Simulation summary

PBEsol ΔSCF on r²SCAN+rVV10 geometries gives a surface Ti atom (bonded to H and 8 Si, and to C and Mg of the adsorbate; level with the adsorbate-free surface's top heavy atom) beside intact adsorbed MgCp2 on clean C54-TiSi$_{2}$(001) (surface concentration Γ = 0.64 nm⁻²) (remark: its lab check passed, but had no case like this; the thin slab distorts; the surface is metastable, as it has a lower form; partly dissociated, with a bond stretched by over 18%; its calibration, in a metal, may not carry over) a Ti 2p3/2 core-level binding energy (CLBE, Fermi-level reference, aligned to one measured peak) of 453.93 eV.
r²SCAN ΔSCF on r²SCAN+rVV10 geometries gives a surface Ti atom (bonded to 5 N, and to Cl of the adsorbate; 0.1 Å below the adsorbate-free surface's top heavy atom; one of 4 alike) beside intact adsorbed SiCl4 on clean TiN(100) (surface concentration Γ = 0.86 nm⁻²) (remark: its lab check passed, but had no case like this; its calibration, in a metal, may not carry over; at best metastable, as a reacted form is lower) a Ti 2p3/2 core-level binding energy (CLBE, Fermi-level reference, aligned to one measured peak) of 454.75 eV.